First-principles data

| Crystal | System | Functional | Hirshfeld partial charge on silicon [e] | net charge on each F atom from Hirshfeld population analysis [e] | q_Hirshfeld(NH3) [e] |
|---|---|---|---|---|---|
| gaseous SiF2(NH3) | name: amminedifluorosilicon | ωB97X-D3(BJ) | 0.18 | -0.25 | 0.32 |